DFT results

Calculations on CoCuGa$_{2}$ intermetallic (Fm$\bar{3}$m) with r²SCAN yield a density of 8.80 g cm⁻³, an energy above the convex hull of competing phases of 134 meV/atom, an E$_{coh}$ of 3.60 eV atom⁻¹ and an electronic density of states at the Fermi level N(E$_{F}$) of 0.45 per eV per atom. With r²SCAN, we obtain for trigonal LiMnOs3 (#164) a density of 14.44 g cm⁻³. Calculations on Cu$_{8}$Al$_{4}$CrGeO$_{14}$ (Cm) with r²SCAN yield a density of 5.53 g cm⁻³, an energy above the convex hull of competing phases of 27 meV/atom and an E$_{coh}$ of 5.15 eV atom⁻¹. With r²SCAN+rVV10, we obtain for SiTe$_{3}$ (P3$_{2}$) (non-spin-polarized) a density of 5.04 g cm⁻³ and an E$_{coh}$ of 3.12 eV atom⁻¹.